First-principles data

Compound & Symmetry & Theory & Remark & Result \\
\hline
potassium tin tantalum oxide KSn$_{2}$Ta$_{3}$O$_{10}$ & P4/mmm, tetragonal & r2SCAN meta-GGA & - & density-of-states mass of the electrons 1.65 mₑ; electron mass in the lightest direction 0.39 mₑ; electrons' distance to the next band at their edge 0.00 eV; density-of-states mass of the holes 1.66 mₑ; hole mass in the lightest direction 0.43 mₑ; holes' distance to the next band at their edge 0.43 eV \\
SbSiSe$_{3}$ & R-3, rhombohedral & G0W0 with spin-orbit coupling & - & calculated band gap 1.10 eV \\
ZnLaSbO & P4/nmm, tetragonal & r2SCAN meta-GGA & - & volume 21.4 Å³/atom \\
Li$_{2}$N$_{3}$Cl & C2/m, monoclinic & r2SCAN meta-GGA & - & volume 13.4 Å³/atom \\
Na$_{2}$GeBr$_{4}$ & Fmm2, orthorhombic & r2SCAN+rVV10 & - & formation energy -1.26 eV/atom \\
LuRhAl$_{5}$ intermetallic & P4/mmm, tetragonal & phonons alone in PBEsol, at 300 K & - & mean free path of electrons at 300 K 14.0 nm \\
AgSbS2 & Fdd2 & r2SCAN+rVV10 & - & net magnetic moment 0.00 μB/atom \\
Mg2Pd & Pnma & r2SCAN meta-GGA & - & density 4.90 g/cm³; energy above competing phases 12 meV/atom; cohesive energy 3.02 eV/atom; states at Fermi level 0.34 per eV per atom \\
CaSb2S3I2 & C2/m & r2SCAN+rVV10 & - & density 4.16 g/cm³; energy above competing phases 56 meV/atom; cohesive energy 3.34 eV/atom \\
Na$_{2}$B$_{2}$F$_{4}$H$_{4}$ & P3m1, trigonal & r2SCAN meta-GGA & - & volume 11.9 Å³/atom \\
Na$_{5}$O$_{2}$Cl & R3m, rhombohedral & HSE06 hybrid DFT & - & calculated band gap 2.59 eV \\
lutetium iron boride LuFeB$_{4}$ & Cmmm, orthorhombic & r2SCAN meta-GGA & the magnetic order is undecided & net magnetic moment 0.24 μB/atom \\